- W segregated at the Σ9 (114)[1-10] symmetric tilt grain boundary in fcc Rh, solute on the Rh site 1.7 Å away from the interface plane, boundary area of 1.23 nm² per solute atom: r²SCAN (remark: this method missed its lab check) segregation energy ΔE_seg from a bulk Rh substitutional site (negative if bound) 0.07 eV